Calculations on cubic BN (F-43m) with a 6.25% O fraction on the N sublattice (5.3×10²¹ cm⁻³) (ordered doping, neutral -43m-symmetry centers, lattice parameters constrained to those of the undoped r2SCAN crystal) with r2SCAN (remark: not checked against measurements) yield an avg. NN bond length at the O atom of 1.670 Å, an off-site displacement of the oxygen atom of 0.00 Å and an average nearest-neighbor distance of the replaced atom in the undoped crystal of 1.563 Å.